DFT results

Calculations on CaZrPd2Pb (Cmmm) (under an applied pressure of 1 GPa) with PET-OMAD-S (machine-learned potential) yield a volume of 20.4 Å³ per atom. With AM05, we obtain for In3As2Sb (I-4m2) a volume of 30.6 Å³ per atom.